Calculated properties

## TiWTa2 [Fm-3m, no. 225]
vdW-DF-cx results
frequency of the lowest Γ-point optical mode (negative values denote imaginary frequencies): 125.3 cm-1

## PdNi5Hf3Mg3 [Cmm2, no. 35]
r²SCAN results
formation energy from the elements: -0.37 eV atom⁻¹

## PbFeMn2 [P4/mmm, no. 123]
mBEEF results
calculated E_gap: 0.00 eV

## BiScS2 [P1, no. 1]
PBEsol results
arithmetic mean of the Voigt and Reuss shear moduli: 18.00 GPa
E_Hill: 47.41 GPa
Poisson's ratio from the Hill-averaged bulk and shear moduli: 0.317
longitudinal wave velocity of the polycrystalline aggregate: 3.523 km/s
S-wave velocity of the polycrystalline material: 1.823 km/s
Debye characteristic temperature from elastic data: 209.5 K